Computed values

Q: What does r²SCAN+rVV10 give for Tl3MnPu2Te6 [C2/m]?
A: The magnitude of the Mn spin magnetic moment with spin-orbit coupling is 4.40 Bohr magnetons, the magnitude of the Pu spin magnetic moment with spin-orbit coupling is 4.64 Bohr magnetons and the total spin magnetic moment with spin-orbit coupling is 13.82 μB per formula unit.

Task: estimate the r²SCAN result for Zr$_{2}$Cr$_{3}$Ir [Cmcm].
Answer: magnitude of the Zr spin magnetic moment with spin-orbit coupling 0.20 Bohr magnetons, magnitude of the Cr spin magnetic moment with spin-orbit coupling 2.41 Bohr magnetons and total spin magnetic moment with spin-orbit coupling 1.91 μB per formula unit

Task: estimate the r²SCAN result for VAu7 [Fm-3m].
Answer: magnitude of the V spin magnetic moment with spin-orbit coupling 2.60 Bohr magnetons and total spin magnetic moment with spin-orbit coupling 3.15 μB per formula unit

Task: estimate the r²SCAN+U result for Cu2Fe3Sn(PO4)6 [P1].
Answer: magnitude of the Cu spin magnetic moment with spin-orbit coupling 0.77 Bohr magnetons, magnitude of the Fe spin magnetic moment with spin-orbit coupling 3.97 Bohr magnetons and total spin magnetic moment with spin-orbit coupling 2.00 μB per formula unit

Q: What does r²SCAN+rVV10 give for RbCdPuBr6 [P-31c]?
A: The magnitude of the Pu spin magnetic moment with spin-orbit coupling is 4.64 Bohr magnetons and the total spin magnetic moment with spin-orbit coupling is 4.86 μB per formula unit.

Task: estimate the r²SCAN result for MnIr$_{5}$ [Amm2].
Answer: magnitude of the Mn spin magnetic moment with spin-orbit coupling 3.45 Bohr magnetons

Task: estimate the r²SCAN result for CmTeF [P4/nmm].
Answer: Cm spin moment magnitude (with SOC) 6.44 Bohr magnetons

Task: estimate the r²SCAN result for Na$_{3}$Ba$_{2}$NpO$_{6}$ [C2/m].
Answer: magnitude of the Np spin magnetic moment with spin-orbit coupling 1.69 Bohr magnetons and total spin magnetic moment with spin-orbit coupling 1.87 μB per formula unit